Calculated properties

| Formula | Symmetry | Functional | Resistivity × MFP, worst axis [×10⁻¹⁶ Ω m²] |
|---|---|---|---|
| SrCaLa | No. 129 | r2SCAN meta-GGA | 36.0 |